HSE06 run on interstitial C defect in the near-interface region of a SiO2/4H-SiC(1-100) stack, 1.1 Å into the amorphous SiO2 from interface 1, bonded to 1 C + 1 O at charge +2, bonded to 1 O at charge -2 (remark: one site in one model; one charge is only metastable; includes a wider rearrangement of the stack; its rebonding leaves an atom further out short of a bond; this method missed its lab check) finished: E(-1/-2) − EV, with EV of amorphous SiO2 = 5.65 eV, EC − Et (-1/-2, a-SiO2) = 1.83 eV